* MoVLiO6 in Cm: r²SCAN+U specific capacity for lithium removal in the first oxidation step 72 mAh/g, specific capacity for the first step of reduction by lithium 54 mAh/g